First-principles data

Compound & Space group & Case & Functional & Result & lab value \\
\hline
LiOH·H2O & C2/m & - & optB86b-vdW & formation energy -1.35 eV/atom & formation enthalpy -788.01 kJ/mol for LiOH(H2O) (298.15 K) \\
spinel Cu$_{2}$GeO$_{4}$ & I4$_{1}$/amd, tetragonal & - & r²SCAN+U & volume 10.6 Å³/atom & - \\
Sn$_{3}$Cu$_{2}$Pr$_{2}$ & Cmcm, orthorhombic & - & r2SCAN & formation energy -0.59 eV/atom & - \\
GaHf$_{4}$C$_{2}$ & Cmcm, orthorhombic & - & PBEsol & phonon-limited resistivity at 300 K along the best direction 20.91 μΩ cm; ratio of the highest to the lowest resistivity by direction 2.57; phonon-limited resistivity at 77 K by Ziman's formula 4.53 μΩ cm; rise of the phonon-limited resistivity with temperature at 300 K 0.402 % per K; Drude lifetime of the electrons at 300 K 11.7 fs; plasma energy in PBEsol 3.63 eV & - \\
Al$_{2}$VTi (101) & P4/mmm, tetragonal & - & r2SCAN & work function 4.15 eV & - \\
CuAg$_{2}$P$_{4}$O$_{12}$ & C2/c, monoclinic & - & r²SCAN+U & shear modulus 23 GPa; Young's modulus 60 GPa & - \\
Cd$_{4}$TeS$_{3}$ & I$\bar{4}$2m, tetragonal & temperature: 300, bands: hse06, carriers: electrons, doping: 19 & r²SCAN's bands fitted to HSE06's (with spin-orbit coupling) & band gap of the bands used, in HSE06 with spin-orbit coupling 1.71 eV & - \\
SrAg2GeS4 & I222 & - & r2SCAN & density 4.62 g/cm³; energy above competing phases -25 meV/atom; cohesive energy 3.78 eV/atom & SrAg2GeS4 (tetragonal, I-42m): density 4.688 g/cm³ (calculated from X-ray cell) \\
RhLaGe$_{2}$ & Cmcm, orthorhombic & - & r2SCAN & density 7.76 g/cm³; energy above competing phases -13 meV/atom; cohesive energy 5.21 eV/atom; states at Fermi level 0.44 per eV per atom & - \\
SrGeO$_{3}$ & P$\bar{1}$, triclinic & - & a photodiode's simulation (drift-diffusion, with HSE06's gap and AMSET on r²SCAN's bands) & photodiode bandwidth 2.52 GHz; bandwidth-efficiency product 2.52 GHz; saturation current density 152.7 A/cm²; quantum efficiency at 193 nm 100 % & - \\
Bi$_{2}$Pd$_{3}$S$_{2}$ & I2$_{1}$3, cubic & - & G0W0 from r²SCAN & lifetime of electrons at 2 eV by G0W0 6.5 fs; inelastic mean free path of electrons at 2 eV by G0W0 1.9 nm; inelastic mean free path of electrons at 5 eV by G0W0 1.8 nm; lifetime of holes at 2 eV by G0W0 10.5 fs; inelastic mean free path of holes at 2 eV by G0W0 1.28 nm & - \\
wurtzite-derived ZnSiN$_{2}$ & - & - & G0W0 from r²SCAN (with r²SCAN's spin-orbit coupling added) & calculated least direct gap by G0W0 with spin-orbit coupling 5.55 eV; calculated excess of the least direct gap over the band gap by G0W0 with spin-orbit coupling 0.35 eV & - \\
alpha-GeTe & R3m & (11-20) surface & r²SCAN+D4 & surface energy 0.47 J/m2 & - \\
Nb$_{3}$Ti$_{2}$B$_{6}$ & Cmmm, orthorhombic & - & r2SCAN & resistivity at 300 K of a square wire 8 nm wide in r2SCAN, with any correction for spin-orbit coupling 25.1 μΩ cm; Drude lifetime of the electrons at 300 K in r2SCAN, with any correction for spin-orbit coupling 31.1 fs; phonon-limited resistivity at 77 K by Ziman's formula in r2SCAN, with any correction for spin-orbit coupling 0.60 μΩ cm; plasma energy in r2SCAN, with any correction for spin-orbit coupling 3.64 eV; rise of the phonon-limited resistivity with temperature at 300 K in r2SCAN, with any correction for spin-orbit coupling 0.489 % per K; ratio of the highest to the lowest resistivity by direction in r2SCAN, with any correction for spin-orbit coupling 2.17 & - \\
Zn$_{5}$Ru & Immm, orthorhombic & - & r2SCAN & phonon-limited resistivity at 300 K 22.4 μΩ cm & - \\
BaNiTeO6 & P312 & - & Boltzmann equation in r²SCAN+U & share of the lattice thermal conductivity that is tunnelling between modes at 300 K by the Boltzmann equation in r2SCAN+U 1.13 %; ratio of the lattice thermal conductivity in r2SCAN+U at 300 K in the best direction to that in the worst 2.07; lattice thermal conductivity in r2SCAN+U at 300 K in the worst direction 5.27 W/(m K); mean width of the phonons, as a share of their frequency, in r2SCAN+U at 300 K 0.8 %; mean lattice thermal conductivity at 300 K by the Boltzmann equation in r2SCAN+U 9.02 W/(m K) & - \\